knock-on displacement of indium in GaAs
functional: VASP (LDA)
displacement energy Ed: 11.0 eV
incident-electron energy threshold for knock-on damage: 409 keV
Frenkel pair formation energy: 4.69 eV
relaxation volume per defect pair: -5.06 Å^3